Within DFT-HSE06, silicon-site copper in 3C-carborundum (3C polytype, charge 0, spin 3/2, about Td symmetry, nucleus: C with 4 Si at 1.88 to 1.89 Å, 4.76 Å from the atom with the most spin, mean of 12 alike) is found to have an isotropic ¹³C hyperfine coupling a of 3.96 MHz, an axial ¹³C hyperfine coupling b (A∥ = a + 2b) of 1.33 MHz, a net spin on the atom (in its Voronoi cell) of 0.034 electrons, a net s spin on the atom (in its PAW sphere) of 0.002 electrons and a net p spin on the atom (in its PAW sphere) of 0.020 electrons.
Within DFT-HSE06, Y on C's site in C (Fd-3m) (charge 0, spin 1/2, about Cs symmetry, nucleus: C with 4 C at 1.51 to 1.54 Å, 3.6 Å from the atom with the most spin, mean of 2 alike) is found to have an isotropic ¹³C hyperfine coupling a of 7.66 MHz, an axial ¹³C hyperfine coupling b (A∥ = a + 2b) of 1.20 MHz, a net spin on the atom (in its Voronoi cell) of 0.009 electrons, a net s spin on the atom (in its PAW sphere) of 0.001 electrons and a net p spin on the atom (in its PAW sphere) of 0.005 electrons.
Within DD-PBE0 on HSE06 geometries, a complex of oxygen-site carbon and hafnium-site magnesium in ordered Hf0.5Zr0.5O2 (Pc) (polar orthorhombic phase, Hf and Zr in alternate (001) planes, charge -1, spin 1/2, on the O site with 2 Hf and 1 Zr at a mean 2.11 Å, about C1 symmetry, nucleus: C with 1 O at 1.40 Å, 1 Hf at 2.21 Å, 2 Zr at 2.31 to 2.54 Å and 1 Mg at 2.33 Å, part of the defect and with the most spin) is found to have an isotropic ¹³C hyperfine coupling a of 45.7 MHz, an axial ¹³C hyperfine coupling b (A∥ = a + 2b) of 57.9 MHz and a net spin on the atom (in its Voronoi cell) of 0.607 electrons.
Within DD-PBE0 on HSE06 geometries, a complex of oxygen-site carbon and zirconium-site niobium in monoclinic zirconium oxide (P21/c) (charge -2, spin 1/2, on the O site with 4 Zr at a mean 2.21 Å, about C1 symmetry, nucleus: C with 1 Nb at 2.02 Å and 3 Zr at 2.15 to 2.21 Å, part of the defect, 2.02 Å from the atom with the most spin) is found to have an isotropic ¹³C hyperfine coupling a of -13.5 MHz, an axial ¹³C hyperfine coupling b (A∥ = a + 2b) of 2.69 MHz and a net spin on the atom (in its Voronoi cell) of 0.001 electrons.